DFT-r2SCAN predicts that HfAs2O7 in P21/c has a Hf 5d orbital occupancy per atom of 1.7, a hafnium 5d band centre (filled states only, valence band top at zero) of -3.08 eV, an As 4s orbital occupancy per atom of 0.5, an arsenic 4s band centre (filled states only, valence band top at zero) of -8.41 eV, an As 4p orbital occupancy per atom of 1.1 and an arsenic 4p band centre (filled states only, valence band top at zero) of -4.53 eV.
DFT-r2SCAN gives Rb3Ga(IO3)6 in P-1, triclinic a Rb 4p orbital occupancy per atom of 6.0, a rubidium 4p band centre (filled states only, valence band top at zero) of -8.69 eV, a Ga 4s orbital occupancy per atom of 0.5, a gallium 4s band centre (filled states only, valence band top at zero) of -6.82 eV, a Ga 4p orbital occupancy per atom of 0.8 and a gallium 4p band centre (filled states only, valence band top at zero) of -4.78 eV.
DFT-r2SCAN gives Ca2InGa in P4/mmm, tetragonal an In 5s orbital occupancy per atom of 1.6, an occupied In 5s band center relative to the Fermi level of -5.37 eV, an In 5p orbital occupancy per atom of 2.7, an occupied In 5p band center relative to the Fermi level of -1.59 eV, a Ga 4s orbital occupancy per atom of 1.6 and an occupied Ga 4s band center relative to the Fermi level of -5.79 eV.
DFT-r2SCAN predicts that Ce2YbPdPt2Sn3 in Amm2 has an Yb 4f orbital occupancy per atom of 13.7, an occupied Yb 4f band center relative to the Fermi level of -0.53 eV, a Pd 4d orbital occupancy per atom of 9.2, an occupied Pd 4d band center relative to the Fermi level of -3.68 eV, a Pt 5d orbital occupancy per atom of 9.0 and an occupied Pt 5d band center relative to the Fermi level of -3.52 eV.
DFT-r2SCAN predicts that Ba2SrAg6 in P6/mmm, hexagonal has a Ba 5p orbital occupancy per atom of 6.0, an occupied Ba 5p band center relative to the Fermi level of -14.16 eV, an Ag 4d orbital occupancy per atom of 9.9 and an occupied Ag 4d band center relative to the Fermi level of -4.93 eV.
DFT-r2SCAN predicts that Sr2TcO3N in Cmcm has a Tc 4d orbital occupancy per atom of 4.8, a technetium 4d band centre (filled states only, valence band top at zero) of -4.27 eV, an O 2p orbital occupancy per atom of 5.2, an oxygen 2p band centre (filled states only, valence band top at zero) of -3.27 eV, a N 2p orbital occupancy per atom of 4.0 and a nitrogen 2p band centre (filled states only, valence band top at zero) of -4.55 eV.
r2SCAN+rVV10 predicts that MoTe2 (molybdenum ditelluride) in P-6m2, hexagonal has a Mo 4d orbital occupancy per atom of 5.4, a molybdenum 4d band centre (filled states only, valence band top at zero) of -2.31 eV, a Te 5s orbital occupancy per atom of 1.8, a tellurium 5s band centre (filled states only, valence band top at zero) of -11.34 eV, a Te 5p orbital occupancy per atom of 4.1 and a tellurium 5p band centre (filled states only, valence band top at zero) of -3.08 eV.
DFT-r2SCAN predicts that Mg8In3Sn2 in Cmmm has an In 5s orbital occupancy per atom of 1.6, an occupied In 5s band center relative to the Fermi level of -5.48 eV, an In 5p orbital occupancy per atom of 3.2, an occupied In 5p band center relative to the Fermi level of -2.48 eV, a Sn 5s orbital occupancy per atom of 1.7 and an occupied Sn 5s band center relative to the Fermi level of -7.74 eV.
DFT-r2SCAN gives Sc3InCN in P-3m1 a Sc 3d orbital occupancy per atom of 1.6, an occupied Sc 3d band center relative to the Fermi level of -2.15 eV, an In 5s orbital occupancy per atom of 1.2, an occupied In 5s band center relative to the Fermi level of -4.97 eV, an In 5p orbital occupancy per atom of 2.3 and an occupied In 5p band center relative to the Fermi level of -2.09 eV.
DFT-r2SCAN predicts that ZrPd12In3 in P4/mmm, tetragonal has a Zr 4d orbital occupancy per atom of 2.8, an occupied Zr 4d band center relative to the Fermi level of -2.99 eV, a Pd 4d orbital occupancy per atom of 9.3, an occupied Pd 4d band center relative to the Fermi level of -2.58 eV, an In 5s orbital occupancy per atom of 1.1 and an occupied In 5s band center relative to the Fermi level of -5.77 eV.
DFT-r2SCAN predicts that Cs2K2NaReO6 in C2/m, monoclinic has a Cs 5p orbital occupancy per atom of 5.9, a cesium 5p band centre (filled states only, valence band top at zero) of -7.62 eV, a K 3p orbital occupancy per atom of 6.0, a potassium 3p band centre (filled states only, valence band top at zero) of -12.34 eV, a Re 5d orbital occupancy per atom of 3.8 and a rhenium 5d band centre (filled states only, valence band top at zero) of -4.19 eV.
DFT-r2SCAN gives Sr3Zn4 in Immm, orthorhombic a Zn 3d orbital occupancy per atom of 10 and an occupied Zn 3d band center relative to the Fermi level of -7.35 eV.
DFT-r2SCAN gives UCoSn in P-62m, hexagonal a Sn 5s orbital occupancy per atom of 1.2, an occupied Sn 5s band center relative to the Fermi level of -7.86 eV, a Sn 5p orbital occupancy per atom of 2.6 and an occupied Sn 5p band center relative to the Fermi level of -3.03 eV.
DFT-r2SCAN gives Ta5Nb6Rh in Cmmm, orthorhombic a Ta 5d orbital occupancy per atom of 4.0, an occupied Ta 5d band center relative to the Fermi level of -1.73 eV, a Nb 4d orbital occupancy per atom of 4.3, an occupied Nb 4d band center relative to the Fermi level of -1.89 eV, a Rh 4d orbital occupancy per atom of 8.1 and an occupied Rh 4d band center relative to the Fermi level of -3.15 eV.
r2SCAN+rVV10 gives C10H8N8Pt in C2/c a H 1s orbital occupancy per atom of 0.7 and a hydrogen 1s band centre (filled states only, valence band top at zero) of -6.41 eV.
DFT-r2SCAN predicts that Y3NiIn3Ge2 in P-62m, hexagonal has an Y 4d orbital occupancy per atom of 2.1, an occupied Y 4d band center relative to the Fermi level of -2.56 eV, a Ni 3d orbital occupancy per atom of 8.9, an occupied Ni 3d band center relative to the Fermi level of -2.05 eV, an In 5s orbital occupancy per atom of 1.1 and an occupied In 5s band center relative to the Fermi level of -6.36 eV.
DFT-r2SCAN predicts that Sr2IrCu3Sn4 in P-4m2, tetragonal has an Ir 5d orbital occupancy per atom of 8.3, an occupied Ir 5d band center relative to the Fermi level of -2.44 eV, a Cu 3d orbital occupancy per atom of 9.8, an occupied Cu 3d band center relative to the Fermi level of -3.26 eV, a Sn 5s orbital occupancy per atom of 1.6 and an occupied Sn 5s band center relative to the Fermi level of -7.59 eV.
DFT-r2SCAN gives GaTi2S4 in Fd-3m, cubic a Ga 4s orbital occupancy per atom of 1.0, an occupied Ga 4s band center relative to the Fermi level of -9.41 eV, a Ga 4p orbital occupancy per atom of 1.6, a Ti 3d orbital occupancy per atom of 2.8, an occupied Ti 3d band center relative to the Fermi level of -2.66 eV and a S 3p orbital occupancy per atom of 4.7.
r2SCAN+rVV10 gives Ca3TeSe2 in P-3m1 a Te 5s orbital occupancy per atom of 1.8, a tellurium 5s band centre (filled states only, valence band top at zero) of -10.05 eV, a Te 5p orbital occupancy per atom of 5.4, a tellurium 5p band centre (filled states only, valence band top at zero) of -1.58 eV, a Se 4p orbital occupancy per atom of 5.4 and a selenium 4p band centre (filled states only, valence band top at zero) of -2.19 eV.
DFT-r2SCAN gives Pd2Au3Ga2 in C2/m, monoclinic a Ga 4p orbital occupancy per atom of 2.2 and an occupied Ga 4p band center relative to the Fermi level of -4.37 eV.
r2SCAN+rVV10 gives C11H8BrN3O in P-1, triclinic a C 2p orbital occupancy per atom of 2.6, a carbon 2p band centre (filled states only, valence band top at zero) of -5.25 eV, a H 1s orbital occupancy per atom of 0.6, a hydrogen 1s band centre (filled states only, valence band top at zero) of -6.33 eV, an O 2p orbital occupancy per atom of 4.6 and an oxygen 2p band centre (filled states only, valence band top at zero) of -3.41 eV.
DFT-r2SCAN gives FeCoGeSi in P21, monoclinic a Ge 4p orbital occupancy per atom of 2.9, an occupied Ge 4p band center relative to the Fermi level of -5.22 eV, a Si 3p orbital occupancy per atom of 2.8 and an occupied Si 3p band center relative to the Fermi level of -5.13 eV.
r2SCAN+rVV10 predicts that CrCl2F4 in C2/m, monoclinic has a Cr 3d orbital occupancy per atom of 3.8, an occupied Cr 3d band center relative to the Fermi level of -3.14 eV, a Cl 3p orbital occupancy per atom of 4.6, an occupied Cl 3p band center relative to the Fermi level of -3.34 eV, a F 2p orbital occupancy per atom of 5.5 and an occupied F 2p band center relative to the Fermi level of -4.11 eV.
r2SCAN+rVV10 gives Ba2Mg2P3 in C2/m, monoclinic a Ba 5p orbital occupancy per atom of 6.0, a barium 5p band centre (filled states only, valence band top at zero) of -13.38 eV, a P 3p orbital occupancy per atom of 4.8 and a phosphorus 3p band centre (filled states only, valence band top at zero) of -2.19 eV.
r2SCAN+rVV10 gives C12H9BrN2O in P-1 a N 2p orbital occupancy per atom of 3.6, a nitrogen 2p band centre (filled states only, valence band top at zero) of -5.03 eV, a Br 4p orbital occupancy per atom of 5.1 and a bromine 4p band centre (filled states only, valence band top at zero) of -2.63 eV.
DFT-r2SCAN gives EuCdP2O7 in P-1, triclinic a P 3p orbital occupancy per atom of 1.0, an occupied P 3p band center relative to the Fermi level of -9.29 eV, an O 2p orbital occupancy per atom of 4.8 and an occupied O 2p band center relative to the Fermi level of -7.15 eV.
DFT-r2SCAN predicts that CuIrSiS4 in Imma has a Cu 3d orbital occupancy per atom of 9.7, a copper 3d band centre (filled states only, valence band top at zero) of -1.84 eV, a Si 3p orbital occupancy per atom of 2.2, an Ir 5d orbital occupancy per atom of 7.6, an iridium 5d band centre (filled states only, valence band top at zero) of -2.88 eV and a S 3p orbital occupancy per atom of 4.5.
DFT-r2SCAN gives Hf2PtAs in P21/m, monoclinic an As 4p orbital occupancy per atom of 3.8 and an occupied As 4p band center relative to the Fermi level of -4.50 eV.
r2SCAN+rVV10 gives C26H39Cl2DyN2O4 in C2, monoclinic a C 2p orbital occupancy per atom of 2.9, a carbon 2p band centre (filled states only, valence band top at zero) of -5.05 eV, an O 2p orbital occupancy per atom of 4.3, an oxygen 2p band centre (filled states only, valence band top at zero) of -4.96 eV, a Cl 3p orbital occupancy per atom of 5.6 and a chlorine 3p band centre (filled states only, valence band top at zero) of -1.53 eV.
r2SCAN+U gives CrSnF4 in I41md, tetragonal a F 2p orbital occupancy per atom of 5.6 and a fluorine 2p band centre (filled states only, valence band top at zero) of -6.05 eV.
r2SCAN+rVV10 gives Ba4OSe2S in Imma, orthorhombic a Ba 5p orbital occupancy per atom of 6.0, a barium 5p band centre (filled states only, valence band top at zero) of -11.93 eV, an O 2p orbital occupancy per atom of 5.4, an oxygen 2p band centre (filled states only, valence band top at zero) of -0.88 eV, a Se 4p orbital occupancy per atom of 5.4 and a selenium 4p band centre (filled states only, valence band top at zero) of -0.90 eV.
DFT-r2SCAN predicts that LaIrAl in Pnma, orthorhombic has an Al 3p orbital occupancy per atom of 1.9 and an occupied Al 3p band center relative to the Fermi level of -2.80 eV.